* K$_{3}$Dy$_{2}$BiTe$_{6}$ (space group C2/m, #12): r²SCAN+rVV10 (remark: 4f levels left out) energy above hull (E$_{hull}$) 3 meV per atom, D$_{calc}$ 5.55 g/cc, formation energy per atom including spin-orbit coupling -1.313 eV per atom
* delafossite AgAlO$_{2}$ (space group R$\bar{3}$m, #166): r²SCAN effective mass of conduction electrons within the a–b plane 1.1 m0, electron effective mass along the c axis 0.27 m0
* CsZnAlAs$_{2}$ (space group Cmme, #67): r²SCAN + spin-orbit coupling spin-splitting energy ΔE (VB) 0.00 meV, linear spin-splitting coefficient for holes 0.00 eV Å, CB spin splitting 0.00 meV, spin-splitting coefficient α$_{CB}$ 0.00 eV Å
* Pd$_{3}$SnSb (space group Cm, #8): r²SCAN imaginary part of the interband dielectric function at 3 eV 10, imaginary part of the interband dielectric function at 5 eV 7.8
* SnSbSe (space group R$\bar{3}$m, #166): r²SCAN+rVV10 enthalpy of formation -0.26 eV per atom
* LaY$_{3}$Ti$_{4}$O$_{12}$ (space group Pm, #6): r²SCAN+U average Bader charge of La 2.09 e, average Bader charge of Y 2.22 e, average Bader charge of Ti 2.04 e, average Bader charge of O -1.41 e
* Rb$_{4}$LiNp$_{3}$S$_{8}$ (space group R$\bar{3}$m, #166): r²SCAN+rVV10 atomic volume 27.3 Å³/atom
* argyrodite-type Ag$_{7}$AsS$_{6}$: r²SCAN shear elastic modulus 14.1 GPa, modulus of elasticity in tension 38.6 GPa, ν 0.37, D$_{calc}$ 5.85 g/cc, B 48.6 GPa, universal anisotropy 0.11; vs observed: density 5.96 g/cm³ (billingsleyite)